{"compound": "loss of one Cl atom from adsorbed RuCl₂(CO)₃ to the Ru(0001) surface, leaving RuCl(CO)₃* and Cl*, at a C₂H₅ precoverage of 3.9 per nm²", "system": "cell cross-section 1.02 nm^2", "method": "harmonic transition-state theory on optB88-vdW//rev-vdW-DF2", "remark": "the same calculation in rev-vdW-DF2 missed its lab check on clean surfaces' barriers; the saddle has no imaginary mode on a rigid slab; the layer rearranges into a higher form than its reference, and a lower one may exist; may be too fast, as any rise to the separated fragments isn't counted", "lg(k_fwd/s⁻¹) at 200 °C": 8.9, "lg(k_fwd/s⁻¹) at 300 °C": 9.5, "lg(k_fwd/s⁻¹) at 400 °C": 9.9, "log₁₀ of the reaction probability per gas-surface collision at 300 °C, without blocking by the layer": 0.0}
{"compound": "one boron atom introduced into the amorphous W₂N structure", "system": "in one cell, at the highest saddle of the easiest endless path, with nearby atoms W 1.99, W 2.09, W 2.16, W 2.21 Å away", "method": "DFT (r2SCAN)", "remark": "a learned potential made the glass", "atoms-in-molecules (AIM) net charge on the B atom [e]": -0.79, "approximate partial volume of B [Å^3]": 11.4, "max. host atom displacement (W moves most) [Å]": 0.46}